{"formula": "Si-O bond of Si(OH)3-OB(OH)2 (model cluster of borosilicate glass) cleaved in water by HF with added H3PO4", "case": "3 further explicit waters, etchant at 1 mol/L, its parts already together, associative path", "xc": "ωB97M-V/C-PCM//B3LYP-D4", "remark": "this method missed its lab check", "largest free energy barrier at 25 °C measured from the reactants or any preceding minimum [kJ mol⁻¹]": 66.9, "per-bond log10 TST rate (rate in s⁻¹) for 1 M preassociated etchant at T = 25 °C": 1.1}
{"formula": "aqueous-phase reaction of H3PO4, aided by H3O⁺, with the silicon nitride model compound Si(NH2)(OH)2-NH2 to break the Si–N bond", "case": "3 further explicit waters, etchant at 1 mol/L, its parts already together, associative path", "xc": "ωB97M-V/C-PCM//B3LYP-D4", "remark": "this method missed its lab check; ωB97M-V's Si-N barriers are far below those from measured etch rates", "largest free energy barrier at 25 °C measured from the reactants or any preceding minimum [kJ mol⁻¹]": 29.2, "per-bond log10 TST rate (rate in s⁻¹) for 1 M preassociated etchant at T = 25 °C": 7.7}
{"formula": "HBr-induced splitting of GaCl2(H2O)-AsH2 (GaAs model cluster) at its Ga–As bond under aqueous conditions", "case": "3 further explicit waters, etchant at 1 mol/L, its parts already together, an alternative to the lowest path found, a path on which the metal first binds the new group", "xc": "PBE0-D3(BJ)/SMD//B3LYP-D4", "remark": "this method missed its lab check; the metal has fewer neighbors than in many solids, so may react far more easily than its film; the metal may hold too few waters; ωB97M-V's barriers on metals are below measured ones", "largest free energy barrier at 25 °C measured from the reactants or any preceding minimum [kJ mol⁻¹]": 33.6}
{"formula": "F⁻ attack on a GeH2(SiH3)-SiH3 cluster representing SiGe with Ge–Si bond rupture in aqueous medium", "case": "4 further explicit waters, etchant at 1 mol/L, direct path with no adduct", "xc": "PBE0-D3(BJ)/SMD//B3LYP-D4", "remark": "this method missed its lab check; ωB97M-V's barriers for Ge and SiGe are far above those from measured etch rates", "largest free energy barrier at 25 °C measured from the reactants or any preceding minimum [kJ mol⁻¹]": 173.8, "log10 of the Eyring rate constant per bond (s⁻¹) at 25 °C and 1 M etchant": -17.7}
{"formula": "H3O⁺-mediated Si–Ge bond hydrolysis in Si(GeH3)2(OH)–GeH3 (SiGe cluster model) in aqueous solution", "case": "3 further explicit waters, etchant at 1 mol/L, direct path with no adduct", "xc": "PBE0-D3(BJ)/SMD//B3LYP-D4", "remark": "this method missed its lab check; probably too high, as the hydronium must stay beside the bond; ωB97M-V's barriers for Ge and SiGe are far above those from measured etch rates", "largest free energy barrier at 25 °C measured from the reactants or any preceding minimum [kJ mol⁻¹]": 140.3, "log10 of the Eyring rate constant per bond (s⁻¹) at 25 °C and 1 M etchant": -11.8}
{"formula": "the aqueous cleavage of the Si-Si bond of SiF3-Si(SiH3)2GeH3 (a cluster model of SiGe) by water", "case": "3 further explicit waters, in pure water, an alternative to the lowest path found, associative path", "xc": "ωB97M-V/SMD//B3LYP-D4", "remark": "this method missed its lab check", "largest free energy barrier at 25 °C measured from the reactants or any preceding minimum [kJ mol⁻¹]": 72.5}
{"formula": "F⁻ attack on a GeH2F-SiH3 cluster representing SiGe with Ge–Si bond rupture in aqueous medium", "case": "3 further explicit waters, etchant at 1 mol/L, direct path with no adduct", "xc": "DLPNO-CCSD(T)/CBS//B3LYP-D4 plus ωB97M-V/SMD solvation", "remark": "this method missed its lab check; ωB97M-V's barriers for Ge and SiGe are far above those from measured etch rates", "largest free energy barrier at 25 °C measured from the reactants or any preceding minimum [kJ mol⁻¹]": 159.5, "log10 of the Eyring rate constant per bond (s⁻¹) at 25 °C and 1 M etchant": -15.1}
{"formula": "HF-induced splitting of SiH(GeH3)(OH)-GeH3 (SiGe model cluster) at its Si–Ge bond with H3O⁺ as co-reactant under aqueous conditions", "case": "3 further explicit waters, etchant at 1 mol/L, its parts already together, an alternative to the lowest path found, associative path", "xc": "ωB97M-V/C-PCM//B3LYP-D4", "remark": "this method missed its lab check; ωB97M-V's barriers for Ge and SiGe are far above those from measured etch rates", "largest free energy barrier at 25 °C measured from the reactants or any preceding minimum [kJ mol⁻¹]": 125.4}
{"formula": "H3PO4(aq) cleavage of the Si-O linkage in Si(OH)3-OAl(OH)3⁻, a cluster representing Al silicate", "case": "3 further explicit waters, etchant at 1 mol/L, an alternative to the lowest path found, associative path", "xc": "ωB97M-V/SMD//B3LYP-D4", "remark": "this method missed its lab check; the metal has fewer neighbors than in many solids, so may react far more easily than its film; the metal may hold too few waters; forms with a further bridge, which can be much lower, were left out", "largest free energy barrier at 25 °C measured from the reactants or any preceding minimum [kJ mol⁻¹]": 73.9}
{"formula": "Si–N bond cleavage by aqueous H2PO4⁻ in the silicon nitride cluster model Si(NH2)F2-NHSiH3", "case": "3 further explicit waters, etchant at 1 mol/L, associative path", "xc": "ωB97M-V/C-PCM//B3LYP-D4", "remark": "this method missed its lab check; probably overstates the barrier, as another protonated group would leave first; ωB97M-V's Si-N barriers are far below those from measured etch rates", "largest free energy barrier at 25 °C measured from the reactants or any preceding minimum [kJ mol⁻¹]": 42.9, "log10 of the Eyring rate constant per bond (s⁻¹) at 25 °C and 1 M etchant": 5.3}
{"formula": "Si–Si bond rupture in aqueous medium with F⁻ as the etching species (silicon represented by the cluster SiH(SiH3)2–SiH3)", "case": "6 further explicit waters, etchant at 1 mol/L, direct path with no adduct", "xc": "ωB97M-V/C-PCM//B3LYP-D4", "remark": "this method missed its lab check", "largest free energy barrier at 25 °C measured from the reactants or any preceding minimum [kJ mol⁻¹]": 112.4, "log10 of the Eyring rate constant per bond (s⁻¹) at 25 °C and 1 M etchant": -6.9}
{"formula": "oxidation of the Si–H bond of SiH3-H in aqueous H2O2/NH3 solution", "case": "3 further explicit waters, etchant at 1 mol/L, its parts already together, an alternative to the lowest path found, one-step oxidation", "xc": "LC-ωPBE-D3(BJ)/SMD//B3LYP-D4", "remark": "this method missed its lab check", "largest free energy barrier at 25 °C measured from the reactants or any preceding minimum [kJ mol⁻¹]": 137.9}
{"formula": "Ge(SiH3)(OH)2–SiH3 + H2O (aqueous Ge–Si cleavage, SiGe cluster model)", "case": "1 further explicit water, in pure water, direct path with no adduct", "xc": "LC-ωPBE-D3(BJ)/SMD//B3LYP-D4", "remark": "this method missed its lab check; ωB97M-V's barriers for Ge and SiGe are far above those from measured etch rates", "largest free energy barrier at 25 °C measured from the reactants or any preceding minimum [kJ mol⁻¹]": 178.0, "decadic logarithm of the Eyring–Polanyi rate per bond in s⁻¹ at 25 °C in neat water": -18.4}
{"formula": "the aqueous cleavage of the Si-P bond of SiH2(OH)-PH2 (a cluster model of phosphorus-doped silicon) by F⁻ with NH4⁺", "case": "3 further explicit waters, etchant at 1 mol/L, its parts already together, associative path", "xc": "LC-ωPBE-D3(BJ)/SMD//B3LYP-D4", "remark": "this method missed its lab check", "largest free energy barrier at 25 °C measured from the reactants or any preceding minimum [kJ mol⁻¹]": 55.8, "per-bond log10 TST rate (rate in s⁻¹) for 1 M preassociated etchant at T = 25 °C": 3.0}
{"formula": "aqueous oxidation of the Si-H bond of Si(SiH3)2F-H (a cluster model of silicon) by H2O2 with F⁻", "case": "3 further explicit waters, etchant at 1 mol/L, its parts already together, multistep oxidation", "xc": "PBE0-D3(BJ)/SMD//B3LYP-D4", "remark": "this method missed its lab check", "maximum Gibbs energy rise from the reactants or any on- or off-path minimum to a later transition state at 25 °C [kJ mol⁻¹]": 62.5, "per-bond log10 TST rate (rate in s⁻¹) for 1 M preassociated etchant at T = 25 °C": 1.8}
{"formula": "Ge–Si bond-breaking reaction in the etching of SiGe by aqueous HF2⁻ with NH4⁺, modeled by the Ge(OH)3-SiH3 cluster", "case": "3 further explicit waters, etchant at 1 mol/L, its parts already together, an alternative to the lowest path found, associative path", "xc": "r2SCAN-D4/SMD//B3LYP-D4", "remark": "this method missed its lab check; ωB97M-V's barriers for Ge and SiGe are far above those from measured etch rates", "largest free energy barrier at 25 °C measured from the reactants or any preceding minimum [kJ mol⁻¹]": 153.6}
{"formula": "Sn–O bond cleavage by F⁻ in the tin silicate cluster model SnF3-OSi(OH)3 in aqueous solution", "case": "3 further explicit waters, etchant at 1 mol/L, a path on which the metal first binds the new group", "xc": "ωB97M-V/SMD//B3LYP-D4", "remark": "this method missed its lab check; rough, as its top isn't a saddle; the metal has fewer neighbors than in many solids, so may react far more easily than its film; the metal may hold too few waters; ωB97M-V's barriers on metals are below measured ones; forms with a further bridge, which can be much lower, were left out", "largest free energy barrier at 25 °C measured from the reactants or any preceding minimum [kJ mol⁻¹]": 70.5, "log10 of the Eyring rate constant per bond (s⁻¹) at 25 °C and 1 M etchant": 0.4}
{"formula": "hydrolytic cleavage of the silicon–germanium bond of the SiGe model compound SiH3-GeH3 facilitated by aqueous NH3", "case": "3 further explicit waters, etchant at 1 mol/L, an alternative to the lowest path found, associative path", "xc": "PBE0-D3(BJ)/SMD//B3LYP-D4", "remark": "this method missed its lab check; ωB97M-V's barriers for Ge and SiGe are far above those from measured etch rates", "largest free energy barrier at 25 °C measured from the reactants or any preceding minimum [kJ mol⁻¹]": 73.6}
{"formula": "H3O⁺-mediated Ge–Si bond hydrolysis in Ge(OH)3–SiH3 (SiGe cluster model) in aqueous solution", "case": "3 further explicit waters, etchant at 1 mol/L, dissociative path", "xc": "r2SCAN-D4/SMD//B3LYP-D4", "remark": "this method missed its lab check; probably too high, as the hydronium must stay beside the bond; ωB97M-V's barriers for Ge and SiGe are far above those from measured etch rates", "largest free energy barrier at 25 °C measured from the reactants or any preceding minimum [kJ mol⁻¹]": 208.5, "log10 of the Eyring rate constant per bond (s⁻¹) at 25 °C and 1 M etchant": -23.7}
{"formula": "the aqueous cleavage of the Si-C bond of Si(CH3)(OH)2-CH3 (a cluster model of a low-k organosilicate) by water", "case": "3 further explicit waters, in pure water, dissociative path", "xc": "PBE0-D3(BJ)/SMD//B3LYP-D4", "remark": "this method missed its lab check", "largest free energy barrier at 25 °C measured from the reactants or any preceding minimum [kJ mol⁻¹]": 189.3, "decadic logarithm of the Eyring–Polanyi rate per bond in s⁻¹ at 25 °C in neat water": -20.4}
{"formula": "Ge-Si bond breaking by HF2⁻(aq) in SiGe modeled as a Ge(SiH3)(OH)2-SiH3 cluster", "case": "6 further explicit waters, etchant at 1 mol/L, associative path", "xc": "ωB97M-V/SMD//B3LYP-D4", "remark": "this method missed its lab check; ωB97M-V's barriers for Ge and SiGe are far above those from measured etch rates", "largest free energy barrier at 25 °C measured from the reactants or any preceding minimum [kJ mol⁻¹]": 140.1, "log10 of the Eyring rate constant per bond (s⁻¹) at 25 °C and 1 M etchant": -11.8, "log_10 of the second-order transition-state theory rate constant per bond in M⁻¹ s⁻¹ (25 °C, dilute limit)": -11.8}
{"formula": "H2O2/F⁻ oxidation of the Ge-Ge bond in GeH(GeH3)(OH)-GeH3, a cluster model of germanium, in water", "case": "3 further explicit waters, etchant at 1 mol/L, its parts already together, an alternative to the lowest path found, multistep oxidation", "xc": "PBE0-D3(BJ)/SMD//B3LYP-D4", "remark": "this method missed its lab check; ωB97M-V's barriers for Ge and SiGe are far above those from measured etch rates", "largest free energy barrier at 25 °C measured from the reactants or any preceding minimum [kJ mol⁻¹]": 134.0}
{"formula": "aqueous Si-Si cleavage reaction between HF and the Si(OH)3-SiH2F cluster model of silicon", "case": "3 further explicit waters, etchant at 1 mol/L, associative path", "xc": "PBE0-D3(BJ)/SMD//B3LYP-D4", "remark": "this method missed its lab check", "largest free energy barrier at 25 °C measured from the reactants or any preceding minimum [kJ mol⁻¹]": 79.8, "log10 of the Eyring rate constant per bond (s⁻¹) at 25 °C and 1 M etchant": -1.2}
{"formula": "aqueous OH⁻ scission of the corner Si-C bond of Si(OH)-CH2 in the Si4(CH2)6 cage cluster (other corners H-terminated), modelling SiC", "case": "3 further explicit waters, etchant at 1 mol/L, associative path", "xc": "ωB97M-V/C-PCM//B3LYP-D4", "remark": "this method missed its lab check", "largest free energy barrier at 25 °C measured from the reactants or any preceding minimum [kJ mol⁻¹]": 122.1, "log10 of the Eyring rate constant per bond (s⁻¹) at 25 °C and 1 M etchant": -8.6}